Compound & Space group & System & Method & Mean outward relaxation of the nearest neighbours around the defect [angstrom] & Largest displacement of a host atom [angstrom] \\
\hline
CoAgCu$_{2}$Al$_{6}$ & P3m1 & neutral Co-on-Cu antisite (CoCu) (next to 8 Al and 3 Co), 30-atom host supercell & DFT (PBEsol) & -0.050 & 0.111 \\